First-principles data

orthorhombic RuV$_2$O$_7$ (Fmmm, #69); r²SCAN+rVV10; largest atomic moment: 0.54 μB; magnetisation: 0.00 T; lead of parallel spins over the best other order: -65 meV per magnetic atom
hexagonal TaAs (tantalum arsenide) (P6$_3$/mmc, #194); DFT (r2SCAN); density: 12.25 g/cm³; energy above competing phases: 38 meV/atom; cohesive energy: 6.01 eV/atom; states at Fermi level: 0.22 per eV per atom
orthorhombic BaSr$_3$Pt$_5$ (Cmcm, #63); DFT (r2SCAN); formation energy: -0.83 eV per atom
Cu3Co6Se8 (R-3m); DFT (r2SCAN); calculated band gap: 0.00 eV
orthorhombic Nb$_3$Mn$_3$ZnSi$_2$(110) (Pnma, #62); DFT (r2SCAN); surface energy: 2.26 J/m²
tetragonal Mo$_2$SbO$_6$ (P4$_2$/mnm, #136); r²SCAN+U; calculated least direct gap: 1.30 eV
monoclinic V$_3$O$_4$ (P2, #3); r²SCAN+U; volume: 10.6 Å³ per atom
triclinic Sr$_2$YCoO$_5$ (P-1, #2); r²SCAN+U; formation energy: -2.82 eV per atom
La2Co2S5 (Pnma); r²SCAN+rVV10; lead of parallel spins over the best other order: -44 meV per magnetic atom
monoclinic MgB$_2$O$_4$ (magnesium metaborate) (C2/c, #15); hybrid DFT (HSE06); calculated least direct gap: 6.51 eV
orthorhombic UTi(201) (Pmma, #51); DFT (PBEsol); work function: 3.78 eV
cubic Ba$_4$Be$_3$Si$_{20}$ (Pm-3n, #223); DFT (r2SCAN); formation energy: -0.21 eV per atom
tetragonal LaCoC (P4/mmm, #123); DFT (r2SCAN); density: 6.50 g/cm³; energy above competing phases: 70 meV/atom; cohesive energy: 5.58 eV/atom; states at Fermi level: 0.42 per eV per atom
orthorhombic K$_2$SnO$_3$ (potassium stannate) (Pnma, #62), (011)-oriented surface; DFT (r2SCAN); ionization potential: 3.67 eV
orthorhombic CuNi$_2$O$_3$ (Ama2, #40), transition: Néel; HSE06 fit to orders, Monte Carlo (remark: from a model that lacks a coupling along its rows); Néel temperature by the fit to orders in HSE06: 264 K
BaFe2O3(OH)2·9H2O (P-1); HSE06+D3; volume: 9.0 Å³ per atom